First-principles data

Q: What does OFR2 give for MgSnPb2Te4 [R-3m, no. 166] (remark: doubtful: it includes the strain energy of another functional's geometry)?
A: The energy of formation is -0.50 eV per atom.

Task: estimate the PBE0 result for Cd2Mg4S5Se [P3m1].
Answer: calculated smallest direct gap 2.976 eV